At the r2SCAN on r2SCAN+rVV10 geometries level, a B atom (in B2H6; bonded to 3 H, and to O of the surface) of reacted B2H6 (rearranged) on clean Cu2O(111) surface (coverage 0.81 per nm²) (remark: another termination may be more stable; the surface is metastable, as it has a lower form; includes a rearrangement of the slab; other products may be lower; less sure, as electrons probably drifted into a level that the hole pulls down) shows a Bader charge on B in the core-hole state, including the charge of the hole of 0.45 e and an extra electrons in the adsorbate's Bader volumes with the core hole relative to the ground state (overestimate of charge transfer) of 0.54. According to transition-state theory on r2SCAN+rVV10 with PBEsol's prefactor, a single platinum adatom at a close-packed step of V(110) (remark: this method missed its lab check on barriers) has a ledge-diffusion hop rate per path along the step bottom at 25 °C of 11000 s⁻¹, a ledge-diffusion hop rate per path along the step bottom at 100 °C of 470000 s⁻¹, a ledge-diffusion hop rate per path along the step bottom at 250 °C of 3.5e+07 s⁻¹ and a ledge-diffusion hop rate per path along the step bottom at 400 °C of 3.9e+08 s⁻¹. At the LDA + Kubo-Greenwood on PBEsol geometries level, randomly placed Si vacancies in scandium monosilicide (Cmcm) (6.2 per 100 lattice sites, or 12% of the Si sites, begun with parallel moments, atoms at rest, averaged over directions) (remark: from only two cells; relaxed without spin) shows a single-spin-channel residual resistivity ρ0 (spin parallel to the initial magnetisation) of 240 μΩ-cm and a residual resistivity ρ_↓ of the spin channel antiparallel to the initial magnetic moments of 240 μΩ-cm. At the DFT (r2SCAN) level, vacancy-mediated Ga diffusion in tungsten silicide (I4/mmm) (on Si's site, paired with a vacancy of Si) shows a Q_Bader(Ga), lowest-energy state of 0.20 e, a magnetic moment of Ga in the lowest-energy state of 0 Bohr magnetons, a defect-induced volume change upon relaxation, lowest-energy state of 0.3 Å^3, a closest Ga-Si contact in the lowest-energy structure of 2.55 angstrom and a closest Ga-W contact in the lowest-energy structure of 2.60 angstrom. At the ωB97X-D3(BJ) level, the gas-phase ligand exchange Ta(CH3O)2(CH3)3 + Al(CH3)3 → Ta(CH3O)(CH3)4 + Al(CH3O)(CH3)2 shows an entropy change from separated reactants to the transition state on the singlet potential energy surface at 298 K and 1 bar of -184.4 J/(mol K) and a ΔE_ZPE (singlet TS minus separated reactants) of 6.5 kJ mol⁻¹. At the r2SCAN+rVV10 level, layered hexagonal GaN co-doped with 8.33 cat% Be and 8.33 cat% Zr, held flat (stress-free, one quasi-random Ga40Be4Zr4N48 cell) (remark: not checked against measurements) shows a relative energy (wurtzite phase = 0) of 363.9 meV per formula unit. According to RPBE//rev-vdW-DF2, the reaction SiHCl3* → SiCl3* + H* on Ru/Si-terminated CsCl-type RuSi(110) precovered with 14.4 Si per nm² (0.97 nm² cell) (remark: the clean surface's value is doubtful; it binds differently on the clean surface) has a change in transition-state energy from the clean surface, with both energies relative to the gas of 0.85 eV. At the r2SCAN on r2SCAN+rVV10 geometries level, an O atom (in C3NiO3; bonded to C; one of 3 alike) of the adsorbed product of the step Ni(CO)4 → Ni(CO)3* + CO on α-cristobalite SiO2 (101) with silanol number αOH = 4.9 nm⁻² (single silanols) (coverage 0.61 per nm²) (remark: the product may have lower forms) shows an O Bader charge (ground state) of -1.18 e, a Bader charge on O in the core-hole state, including the charge of the hole of -0.69 e, an extra electrons in the adsorbate's Bader volumes with the core hole relative to the ground state (overestimate of charge transfer) of 0.09 and an initial-state ΔBE(O 1s) range across like atoms (max − min) of 0.17 eV. At the hybrid DFT (HSE06) level, an Al vacancy near the pseudomorphic Al0.25Ga0.75N/GaN(0001) interface (1.6 Å into the Al0.25Ga0.75N from interface 1, the Ga face, (0001), of GaN against Al0.25Ga0.75N, at a site bonded to 4 N) (remark: one site in one model; this method missed its lab check) shows a defect level above the GaN VBM for a change of charge from 0 to -1 with atoms frozen in the initial-state geometry of 1.99 eV, a relaxation energy after the vertical transition from charge 0 to -1 of 0.55 eV, a defect level above the GaN VBM for a change of charge from -1 to 0 with atoms frozen in the initial-state geometry of 0.92 eV, a relaxation energy after the vertical transition from charge -1 to 0 of 0.51 eV and a ΔQ = (Σ mi ΔR_i²)^½ between charge states 0 and -1 of 2.1 amu^½ Å. According to LAK ΔSCF on r2SCAN geometries, an O atom (bonded to 2 W at 1.99 to 2.11 Å and 1 Hf at 2.04 Å; 2.9 Å from the defect's centre; 1.3 Å outside the electrode's outer plane that the polarization points away from) at N on O's site (1.3 Å outside the electrode's outer plane that the polarization points away from) in a stack of orthorhombic Hf0.5Zr0.5O2 between W(001) electrodes with 6.0 more O per nm² (remark: atoms' shifts narrowly missed their lab check; one small model of the interface; the stack has a lower, rebuilt form) has a defect-induced shift in the O 1s binding energy of the same atom of -0.14 eV. At the r2SCAN+rVV10 level, an O atom (in ClMoO2; bonded to Mo) of reacted MoO2Cl2 (split into ClMoO2 (on Ga and O) and Cl (on Ga)) on bare β-Ga2O3 (010) surface (coverage 0.73 per nm²) (remark: the surface is metastable, as it has a lower form; other products may be lower) shows an oxygen–molybdenum bond length of 1.67 angstrom and a z coordinate relative to the highest non-hydrogen atom of the slab without adsorbate of 3.2 angstrom. According to DD-PBE0 on HSE06 geometries, Al on Zr's site next to Ti on Hf's site in HfZrO4 (Pc) (polar orthorhombic phase, Hf and Zr in alternate (001) planes, charge 0, spin 1/2, about C1 symmetry, nucleus: O with 1 Ti at 1.96 Å and 2 Zr at 2.03 to 2.28 Å, 2.7 Å from the atom with the most spin) (remark: a lower, rearranged state exists) has an isotropic ¹⁷O hyperfine constant A_iso of -7.12 MHz, a ¹⁷O anisotropic hfi parameter (A∥ − a)/2 of -7.97 MHz, a ¹⁷O NQCC of 1.99 MHz and an integrated spin magnetization in the atom's Voronoi volume of 0.045 electrons.